First-principles data

When tetrakis(ethylmethylamido)hafnium adsorbed on dried amorphous SiO2, with strained, exposed Si and 1.4 free OH per nm² (1.45 nm² cell) is calculated with r2SCAN+rVV10 (remark: not checked against measurements; one patch of a glass that a learned potential made; the slab has a lower form), the molecular adsorption energy (negative if bound) is -3.73 eV.